At the PBEsol level, CoPdAu2In (P3m1) (remark: not the ground state) shows a shear sound speed (polycrystalline) of 1.213 km/s and a Debye temperature derived from elastic moduli of 158.1 K.
At the HSE06 level, orthorhombic Mo<sub>2</sub>SiGe (No. 47) shows a shear sound speed (polycrystalline) of 2.706 km/s and a Debye temperature derived from elastic moduli of 370.0 K.
According to PBEsol, Ga<sub>2</sub>AlInSc<sub>2</sub>N<sub>6</sub> (No. 6) has a shear sound speed (polycrystalline) of 4.471 km/s and a Debye temperature derived from elastic moduli of 678.8 K.
At the PBEsol level, monoclinic Rb<sub>2</sub>MgThSe<sub>4</sub> (No. 10) shows a shear sound speed (polycrystalline) of 1.922 km/s and a Debye temperature derived from elastic moduli of 205.5 K.
At the PET-OMAD-S (machine-learned potential) level, orthorhombic Ta<sub>3</sub>GaB<sub>3</sub> (No. 44) (remark: doubtful: it relaxed to a cell whose proportions differ from the given one's by over 8%) shows a shear sound speed (polycrystalline) of 2.869 km/s and a Debye temperature derived from elastic moduli of 416.4 K.
At the PET-OMat-S+D3(BJ) (machine-learned potential) level, tetragonal Cs<sub>2</sub>K<sub>2</sub>Mg<sub>4</sub>SbAs<sub>3</sub> (No. 107) shows a shear sound speed (polycrystalline) of 1.946 km/s and a Debye temperature derived from elastic moduli of 207.8 K.
According to PBEsol, monoclinic Ca<sub>2</sub>Li<sub>2</sub>HfSe<sub>5</sub> (No. 12) has a shear sound speed (polycrystalline) of 2.304 km/s and a Debye temperature derived from elastic moduli of 272.7 K.
According to SevenNet-0 (machine-learned potential), Au2Al2Se3S (P1) has a shear sound speed (polycrystalline) of 1.750 km/s and a Debye temperature derived from elastic moduli of 208.7 K.
According to HSE06, orthorhombic Cr<sub>3</sub>ReFe<sub>2</sub>Al<sub>2</sub> (No. 69) has a shear sound speed (polycrystalline) of 4.184 km/s and a Debye temperature derived from elastic moduli of 606.7 K.
According to PET-OMat-S (machine-learned potential), monoclinic Hg<sub>2</sub>MnZnS<sub>2</sub>Se<sub>2</sub> (No. 8) (remark: not the ground state) has a shear sound speed (polycrystalline) of 1.639 km/s and a Debye temperature derived from elastic moduli of 186.5 K.
According to PBEsol, tetragonal Ru<sub>6</sub>Zn<sub>2</sub>SiGe<sub>3</sub> (No. 107) has a shear sound speed (polycrystalline) of 2.908 km/s and a Debye temperature derived from elastic moduli of 410.9 K.
At the PET-OMat-S (machine-learned potential) level, orthorhombic BaSrAg<sub>2</sub>PAs (No. 44) shows a shear sound speed (polycrystalline) of 2.249 km/s and a Debye temperature derived from elastic moduli of 250.3 K.
At the HSE06 level, trigonal Ga<sub>2</sub>AlBN<sub>4</sub> (No. 156) shows a shear sound speed (polycrystalline) of 3.870 km/s and a Debye temperature derived from elastic moduli of 605.9 K.
At the PET-MAD-S 1.6+D3(BJ) (machine-learned potential) level, triclinic Li<sub>2</sub>CaMgBrCl<sub>5</sub> (No. 1) shows a shear sound speed (polycrystalline) of 2.595 km/s and a Debye temperature derived from elastic moduli of 308.1 K.
At the PBEsol level, Rb4SnGe3Sb2Bi2 (Cm) shows a shear sound speed (polycrystalline) of 1.645 km/s and a Debye temperature derived from elastic moduli of 165.8 K.
At the SevenNet-l3i5 (machine-learned potential) level, monoclinic FeCo<sub>2</sub>In<sub>3</sub>Ga (No. 12) shows a shear sound speed (polycrystalline) of 2.074 km/s and a Debye temperature derived from elastic moduli of 271.7 K.
At the PBEsol level, Mg4PAsI2 (P2/m) shows a shear sound speed (polycrystalline) of 2.488 km/s and a Debye temperature derived from elastic moduli of 286.5 K.
According to HSEsol, tetragonal Mn<sub>2</sub>CuGe (No. 123) (remark: doubtful: it relaxed to a cell whose proportions differ from the given one's by over 8%) has a shear sound speed (polycrystalline) of 2.695 km/s and a Debye temperature derived from elastic moduli of 364.6 K.
According to MACE-MPA-0 (machine-learned potential), monoclinic Rb<sub>4</sub>K<sub>4</sub>SeS<sub>3</sub> (No. 6) has a shear sound speed (polycrystalline) of 1.847 km/s and a Debye temperature derived from elastic moduli of 189.0 K.
At the PBEsol level, TaPt (Cmcm) shows a shear sound speed (polycrystalline) of 1.811 km/s and a Debye temperature derived from elastic moduli of 240.2 K.
According to r2SCAN, ε-FeSi has a shear sound speed (polycrystalline) of 5.065 km/s and a Debye temperature derived from elastic moduli of 757.7 K. Experiment gives it a Debye temperature of 520 K.
At the PBEsol level, triclinic CuCd<sub>2</sub>As<sub>2</sub>O<sub>8</sub> (No. 2) shows a shear sound speed (polycrystalline) of 2.069 km/s and a Debye temperature derived from elastic moduli of 289.3 K.
According to Stillinger-Weber (force field), triclinic CdHg<sub>3</sub>Zn<sub>2</sub>Se<sub>6</sub> (No. 1) has a shear sound speed (polycrystalline) of 1.819 km/s and a Debye temperature derived from elastic moduli of 204.3 K.
According to PBEsol, monoclinic Ag<sub>2</sub>HSeI (No. 11) has a shear sound speed (polycrystalline) of 1.150 km/s and a Debye temperature derived from elastic moduli of 133.9 K.
According to MACE-MPA-0 (machine-learned potential), monoclinic Pd<sub>7</sub>PtB<sub>4</sub> (No. 8) has a shear sound speed (polycrystalline) of 2.180 km/s and a Debye temperature derived from elastic moduli of 310.6 K.
At the PBEsol+D3(BJ) level, InGaAlAs3 (P3m1) shows a shear sound speed (polycrystalline) of 2.648 km/s and a Debye temperature derived from elastic moduli of 305.1 K.
At the PET-OMAD-S (machine-learned potential) level, Y4SbAs3 (Pm-3m) shows a shear sound speed (polycrystalline) of 2.680 km/s and a Debye temperature derived from elastic moduli of 302.3 K.
At the PBEsol level, orthorhombic Al<sub>5</sub>As<sub>3</sub>Se<sub>3</sub> (No. 25) shows a shear sound speed (polycrystalline) of 2.624 km/s and a Debye temperature derived from elastic moduli of 302.3 K.
According to EAM (force field), orthorhombic Pd<sub>6</sub>Pt<sub>2</sub>Ag (No. 71) has a shear sound speed (polycrystalline) of 1.985 km/s and a Debye temperature derived from elastic moduli of 271.3 K.
At the PET-OMat-S (machine-learned potential) level, triclinic B<sub>2</sub>Al<sub>2</sub>NAs<sub>2</sub>P (No. 1) shows a shear sound speed (polycrystalline) of 4.465 km/s and a Debye temperature derived from elastic moduli of 604.6 K.
At the Stillinger-Weber (force field) level, Cd2Hg2SeSTe2 (Pm) shows a shear sound speed (polycrystalline) of 1.704 km/s and a Debye temperature derived from elastic moduli of 183.1 K.
At the PET-MAD-S 1.6 (machine-learned potential) level, orthorhombic MgTaPt<sub>6</sub> (No. 65) shows a shear sound speed (polycrystalline) of 2.220 km/s and a Debye temperature derived from elastic moduli of 295.9 K.